Calculated properties

| crystal | symmetry | case | method | ρ(300 K) [uOhm cm] |
|---|---|---|---|---|
| intermetallic Hf2Ta3Rh | R-3m | - | PBEsol | 22.7 |
| intermetallic Pt2CuAl4 | P4/mmm | - | PBEsol | 9.3 |
| Zr6BSi2 | P-62m | using the Ti6BSi2 cell parameters | r2SCAN | 68.0 |
| intermetallic Nb3Mo3Al2 | R32 | using the W3Mo3Al2 cell parameters | PBEsol | 74.2 |
| intermetallic HfVW | P3m1 | - | r2SCAN | 40.5 |
| PdNiGe (palladium nickel germanide) | P4/nmm | ε_[001] = +1%, uniaxial | r2SCAN | 12.2 |
| intermetallic AuAg2Zn | I-4m2 | - | PBEsol | 5.1 |
| PtNiGeSi | Pmn21 | - | r2SCAN | 19.0 |